Simulation summary

Within r2SCAN, hexagonal Zr3Co2PtAl3 in P-62m, no. 189 is found to have a nearest-neighbour Pt–Al distance of 2.54 Å, a nearest-neighbour Co–Al distance of 2.63 Å and a nearest-neighbour Zr–Co distance of 2.75 Å. Within r2SCAN+rVV10, tetragonal K2CaCdSb2 in P-4m2, no. 115 is found to have a conduction-band effective mass parallel to the ab plane of 0.14 m₀ and an electron mass parallel to the c-axis of 0.20 m₀. Within r2SCAN, tetragonal Ca2MgRh4Sb3 in P-4m2, no. 115 is found to have a reflectivity for light of wavelength 450 nm of 45 %, a reflectivity for light of wavelength 550 nm of 56 %, a reflectivity for light of wavelength 633 nm of 55 % and a reflectivity for light of wavelength 650 nm of 56 %. CaAg10In2 in Fmmm was studied in r2SCAN, where its unscreened Drude ħω_p equals 5.55 eV, its lowest bare plasma energy over all polarisations equals 5.26 eV, its lowest plasmon energy ħω_pl equals 7.36 eV, its negative of the ratio of the real to the imaginary part of the permittivity at 633 nm equals 2.0, its solar absorptivity of the opaque material equals 19 % and its light transmittance τ_v of a 10 nm layer equals 36 %. Within r2SCAN, tetragonal BaZn4Ge3 in P4/mmm, no. 123 is found to have an imaginary part of the dielectric constant due to interband transitions at 3 eV of 23 and an imaginary part of the dielectric constant due to interband transitions at 5 eV of 6.5. Within r2SCAN, cubic CuFe2Se4 in Fd-3m, no. 227 is found to have a CIELAB lightness L* of 70, a CIELAB a* of 1, a CIELAB b* of 1 and a chroma C* of 1. Within r2SCAN, tetragonal BaLaGe in P4/nmm, no. 129 is found to have an unscreened plasma frequency of 1.52 eV, a Fermi velocity v_F (rms) of 2.83 ×10⁵ m/s, a bulk resistivity × electron mean free path of 67.9 ×10⁻¹⁶ Ω m², a smallest principal plasma frequency of 0.29 eV, a plasma frequency along the direction where it is highest of 1.85 eV and a best-axis ρλ of 46.5 ×10⁻¹⁶ Ω m². Within r2SCAN+rVV10, trigonal Rb4Au6Se3S2 in P31m, no. 157 is found to have an average volume of rubidium atoms by Bader partitioning of 27.8 Å3, an average volume of gold atoms by Bader partitioning of 30.6 Å3, an average volume of selenium atoms by Bader partitioning of 34.8 Å3 and an average volume of sulfur atoms by Bader partitioning of 23.3 Å3.